Q: What does r2SCAN+rVV10 give for a short-circuited SrRuO3/BaTiO3/SrRuO3 (001) capacitor with a tetragonal P4mm film and SrO-terminated electrodes (film: 17 cation layers, termination: TiO2, biaxial strain: -1%, electrodes: SrRuO3 (cubic perovskite) strained to the film, model: abrupt single-domain, layer order: interface to interface in the direction of P) (remark: not checked against measurements)?
A: The cation–anion polar displacement along the film normal in cation plane 13 is 0.12 Å, the cation–anion polar displacement along the film normal in cation plane 14 is 0.10 Å, the cation–anion polar displacement along the film normal in cation plane 15 is 0.12 Å, the cation–anion polar displacement along the film normal in cation plane 16 is 0.10 Å and the cation–anion polar displacement along the film normal in cation plane 17 is 0.08 Å.

Task: estimate the ωB97M-V/SMD//B3LYP-D4 result for the second transition state in the aqueous cleavage of the Si-H bond of SiH(GeH3)2-H (a cluster model of SiGe) by HF2⁻ (3 further explicit waters, etchant at 1 mol/L, associative path; at this point: Si-H breaks and H transfer).
Answer: Wiberg index of the scissile Si–H bond to the leaving group 0.36, intrinsic atomic orbital (IAO) charge on the Si center 0.65 e and intrinsic atomic orbital (IAO) charge of the departing hydrogen -0.28 e

Q: What does transition-state theory on RPBE//r2SCAN+rVV10 give for the reaction O-H* + HfCl4 → O-HfCl3* + HCl (first ligand exchange) on TiN(111), with a full layer of O in the places of the next N, and H on one O in three (0.93 nm² surface cell) (remark: r2SCAN+rVV10 missed its lab check on barriers; a higher saddle may lie on the way)?
A: The log₁₀ of the rate of crossing the barrier from the gas, per free site, in s⁻¹, at p = 1 Torr and T = 300 °C is -9.0 and the log₁₀ of the rate of crossing the barrier from the gas, per free site, in s⁻¹, at p = 1 Torr and T = 400 °C is -7.6.

Task: estimate the ωB97M-V//r2SCAN+rVV10 with a CCSD(T) cluster correction result for the reaction N-H* + SiH2(NEt2)2 → N-SiH2(NEt2)* + HNEt2 (first ligand exchange) on β-Si3N4 (0001) surface with NH2 and NH densities of 6.0 and 6.0 nm⁻², respectively (1.50 nm² surface cell) (remark: r2SCAN+rVV10 missed its lab check on barriers).
Answer: ΔE‡ (from the adsorbed state) 1.31 eV, ΔE‡ measured from the infinitely separated reactants 0.60 eV, activation energy of the reverse reaction starting from the adsorbed products 1.46 eV and overall activation energy, largest rise from any state to a later one, with desorption included 1.31 eV

Q: What does RPBE give for CoSi2 [Fm-3m, cubic] (fluorite-type structure, under a constant hydrostatic pressure of 4 GPa, in shear on (001) along [110], other stresses relaxed, stress and strain counted from the hydrostatic state) (remark: past the first instability in r2SCAN)?
A: The shear stress (true) at 12.2% applied shear strain is 8.59 GPa, the shear stress (true) at 13.1% applied shear strain is 8.68 GPa, the shear stress (true) at 14% applied shear strain is 8.77 GPa, the shear stress (true) at 14.9% applied shear strain is 8.88 GPa, the shear stress (true) at 15.8% applied shear strain is 9.22 GPa and the shear stress (true) at 17.5% applied shear strain is 10.8 GPa.

Task: estimate the harmonic transition-state theory on rev-vdW-DF2 result for CH2CH(ads) → CH2(ads) + CH(ads) on PtSi(011) with Si termination, axes b < a < c (remark: this method missed its lab check on barriers; the surface itself rearranges).
Answer: log10(k_rev/s⁻¹) at 300 °C, per site at unit coverages 6.4

Q: What does HISS give for one N atom replacing one O atom in amorphous In-Ga oxide (In:Ga atomic ratio 1:1) (oxygen site, original nearest neighbors: Ga 1.83 Å, In 2.09 Å, In 2.10 Å) (remark: a learned potential made the glass; not checked against measurements, and a related check on crystals missed; one site in one model; includes a lasting rearrangement of the glass)?
A: The (+1/-1) level's depth below the conduction band minimum is 1.69 eV and the (+1/-1) level relative to the valence band maximum is 1.81 eV.

Q: What does ωB97M-V//ωB97X-D3(BJ) give for the gas-phase dissociation SeOF2⁻ → SeOF⁻ + F (remark: not checked against measurements)?
A: The dissociation energy D_0 is 3.92 eV.

Task: estimate the DD-PBE0 on HSE06 geometries result for Sn_Ga-F_i in InGaZnO4 [P2/m, monoclinic] (Ga and Zn ordered in rows, charge +1, spin 1/2, about Cs symmetry, nucleus: Sn with 5 O at 2.01 to 2.11 Å and 1 F at 2.07 Å, part of the defect, 4.28 Å from the atom with the most spin).
Answer: Voronoi atomic spin population ρ 0.000 electrons

Task: estimate the ωB97M-V//ωB97X-D3(BJ) result for the gas-phase dissociative ionization e⁻ + GaCl(NH3) → GaCl + NH3⁺ + 2 e⁻ (remark: not checked against measurements).
Answer: thermodynamic threshold energy at 0 K 10.50 eV

Task: estimate the PBEsol + Boltzmann transport with a constant relaxation time result for LuB2C [Pbam, orthorhombic] (r2SCAN-optimized geometry with lattice parameters c < a < b) (remark: the same calculation in r2SCAN missed its lab check on Hall coefficients for a constant mean free path; so anisotropic that a polycrystal's value can lie far from the mean).
Answer: ordinary Hall effect (OHE) coefficient in a weak a-axis magnetic field at 295 K (negative for electrons) 0.184 ×10⁻¹⁰ m³/C, ordinary RH at 295 K (H ∥ b, low-field limit, negative if electron-like) 2.31 ×10⁻¹⁰ m³/C, low-field ordinary Hall coefficient RH at 295 K for B ∥ c 4.30 ×10⁻¹⁰ m³/C and directionally averaged low-field Hall coefficient R0 at T = 295 K 2.27 ×10⁻¹⁰ m³/C

Task: estimate the r2SCAN meta-GGA result for an In atom (bonded to 5 O; to 6 O without the defect; 3.60 Å from the defect) at interstitial H (charge +1; as a hydroxyl; nearest metals In at 2.4 Å, In at 2.6 Å, Ga at 2.7 Å, In at 3.1 Å and In at 3.3 Å) in amorphous indium gallium zinc oxide with an atomic ratio of In:Ga:Zn = 2:2:1 (remark: such values missed their lab check, which had only other elements; a learned potential made the glass; includes a lasting rearrangement of the glass; the sign means little, as η is near 1).
Answer: ¹¹⁵In nuclear quadrupole coupling constant (C_Q) 254 MHz and EFG tensor asymmetry 0.96